Computed values

With r2SCAN meta-GGA, we obtain for substitutional tin on the carbon site (Sn_{C}) (site 1 of 6) in Nb₂WSi₃C₆ in P3m1, #156 (1 out of 24) a lattice constant a of 3.241 Å, a lattice constant c of 16.50 Å, a mean distance from the doped site to its 4 nearest neighbours of 2.349 Å and a change in volume per atom of 4.251 %. With r2SCAN meta-GGA, we obtain for substitutional sodium on the cadmium site (Na_{Cd}) in chalcopyrite CdSnP₂ (1 out of 10) a lattice constant a of 5.957 Å, a lattice constant c of 11.57 Å, a mean distance from the doped site to its 4 nearest neighbours of 2.676 Å and a change in volume per atom of 0.593 %. With DFT (PBEsol), we obtain for K2HSBr in P21/m a lattice constant a of 6.537 Å, a lattice constant b of 4.791 Å and a lattice constant c of 8.848 Å. Calculations on Co₂Cu₅ in R-3m, #166 with r2SCAN meta-GGA yield a lattice constant a of 2.505 Å and a lattice constant c of 43.40 Å. Calculations on substitutional phosphorus on the copper site (P_{Cu}) in Sr₂CuO₃ in Immm, #71 (1 out of 5) with DFT (PBEsol) yield a lattice constant a of 3.530 Å, a lattice constant b of 3.924 Å, a lattice constant c of 12.47 Å, a mean distance from the doped site to its 4 nearest neighbours of 1.794 Å and a change in volume per atom of 1.538 %. Calculations on Pt₂NiCu₃ in C2/m, #12 with r2SCAN meta-GGA yield a lattice constant a of 8.603 Å, a lattice constant b of 2.674 Å, a lattice constant c of 7.267 Å, a density of 13.92 g/cm³, a mean distance to the nearest neighbour of 2.549 Å and a β of the conventional cell of 114.1 °. Calculations on substitutional arsenic on the tellurium site (As_{Te}) (3-fold site) in Rb₂Cu₂HfTe₄ in C2/m, #12 (x_As = 8.33%) with r2SCAN meta-GGA yield a lattice constant a of 15.68 Å, a lattice constant b of 4.163 Å, a lattice constant c of 8.579 Å, a mean distance from the doped site to its 3 nearest neighbours of 2.545 Å and a change in volume per atom of -1.382 %. Calculations on substitutional lead on the tellurium site (Pb_{Te}) (next to 3 As) in Ge₂As₂Te₅ in P-3m1, #164 (x_Pb = 5%) with r2SCAN+rVV10 yield a lattice constant a of 4.112 Å, a lattice constant c of 16.74 Å, a mean distance from the doped site to its 3 nearest neighbours of 2.911 Å and a change in volume per atom of -0.848 %. With r2SCAN meta-GGA, we obtain for substitutional bismuth on the zirconium site (Bi_{Zr}) (site 1 of 2) in ordered Zr₀.₃₇₅Ti₀.₆₂₅N in R-3m, #166 (x_Bi = 11.1%) a lattice constant a of 3.098 Å, a lattice constant c of 61.32 Å, a mean distance from the doped site to its 6 nearest neighbours of 2.400 Å and a change in volume per atom of 1.531 %. With r2SCAN meta-GGA, we obtain for substitutional lead on the indium site (Pb_{In}) in TaNbIn in I4mm, #107 (1 out of 9) a lattice constant a of 3.504 Å, a lattice constant c of 9.435 Å, a mean distance from the doped site to its 10 nearest neighbours of 3.015 Å and a change in volume per atom of 0.373 %. Calculations on substitutional platinum on the bismuth site (Pt_{Bi}) in kusachiite (Bi₂CuO₄) (1 out of 8) with DFT (PBEsol) (remark: not the ground state) yield a lattice constant a of 8.205 Å, a lattice constant c of 5.929 Å, a mean distance from the doped site to its 4 nearest neighbours of 2.017 Å and a change in volume per atom of -3.479 %. With r2SCAN meta-GGA, we obtain for Sb substituting for Ge in HfGe2SiO8 in C2/m (1 in 4) a lattice constant a of 8.891 Å, a lattice constant b of 6.021 Å, a lattice constant c of 4.546 Å, a mean distance from the doped site to its 6 nearest neighbours of 2.066 Å and a change in volume per atom of 5.056 %.